Simulation summary

HSE06 predicts that Cu_Ni in 2H-barium nickel trioxide in P6_3/mmc (1/6 substitution) (remark: doubtful) has a calculated widest gap near the Fermi level of 1.112 eV.
rVV10 predicts that NbVS5 in P21/m (remark: without LO-TO splitting) has a top optical phonon of 494 cm-1.
r2SCAN+D3(BJ) gives neutral chlorine on the aluminum site in rhombohedral AlScCl6 in R3 (32-atom simulation cell) a net spin moment of the cell of 1.998 μB and a largest spin moment on one atom of 0.549 μB.
PET-OMat-S (machine-learned potential) gives V_P^{×} (site 3 of 3) in orthorhombic Al3InP3As in Pmm2 (64-atom supercell, referenced to the pure elements) a defect formation energy of 3.9 eV.
HSE06+D3 gives a sheet of TiSnPtS6 in R3 (3 layers) (remark: doubtful: the cells may differ in a second way, such as a distortion that only some of them made, so their differences needn't come from the stated change) an ionization energy of 7.0 eV.
BEEF-vdW gives V_Sr^{×} in orthorhombic ZnMg4Sr in Pmma (48-atom supercell, referenced to the pure elements) (remark: doubtful: it includes the strain energy of another functional's geometry) a defect formation energy of 2.0 eV.
vdW-DF3-opt2 predicts that the (110) surface of ZrPd2In in P4/mmm (4.8 Å film) (remark: doubtful: it includes the strain energy of another functional's geometry) has a surface energy of 1.2 J/m2.
MACE-MPA-0 (machine-learned potential) gives N_i^{×} in tetragonal Al3AgNi2 in P4/mmm (24-atom supercell, referenced to the pure elements) a defect formation energy of 0.3 eV.